Simulation summary

According to HSE06, perovskite KZnF$_3$ has a calculated E$_g$ (direct) of 8.072 eV.
According to HSE06, Sr2MnSnO6 [I4/m] (-1.2% biaxial strain in the (001) plane) has a unit-cell parameter a of 5.442 Å, a c-axis length of 7.972 Å, a density ρ of 6.258 g/cm3, a ⟨d$_{NN}$⟩ of 2.038 Å, a smallest first-neighbour distance of oxygen of 1.879 Å and a first-shell O bond distance (max.) of 2.067 Å.
According to r²SCAN, ZrGeO4 [Cmmm] (+1.6% biaxial strain in the (010) plane) has a calculated E$_g$ (direct) of 1.737 eV.
According to r²SCAN, MgTiPtCu [F-43m] has an atomic volume of 15.0 A^3/atom.
According to r²SCAN+rVV10, InGa2SbAs2 [Cm] has a calculated bandgap of 0.24 eV.
According to MACE-MPA-0+D3(BJ) (machine-learned potential), Ba$_2$SrCaTa$_2$O$_9$ [P$\bar{3}$m1] has an elastic stiffness c44 of 78.19 GPa, a highest Γ-point phonon frequency of the simulation cell of 826.4 cm^-1, a polycrystalline Poisson's ratio ν (Hill average) of 0.267, a polycrystalline longitudinal elastic wave velocity v$_l$ of 5.684 km s⁻¹, an aggregate shear-wave velocity V$_S$ of 3.206 km s⁻¹ and an elastic Debye temperature θ$_D$ of 434.3 K.
According to SCAN+rVV10, BeZnCdTe$_3$ [Cc] (remark: doubtful: it includes the strain energy of another functional's geometry) has an E$_{form}$ of -0.42 eV per atom.
At the vdW-DF-cx level, Nb2Ti2GeSi [P4mm] shows a N(E) within ~0.2 eV of E$_F$ of 0.652 states/eV per atom.